Calculated properties

## (11-20) ordered In0.5Ga1.5NAs surface in R3m, No. 160, 5.4 Å thick layer
DFT-LDA results
ionization energy: 5.1 eV

## ordered Cs0.5Rb0.5H in P4/mmm, No. 123, neutral point defect Cs_i, 32-site supercell
r²SCAN results
total spin moment ms of the cell: 1 μ_B
largest local spin magnetic moment μ_spin: 0.088 μ_B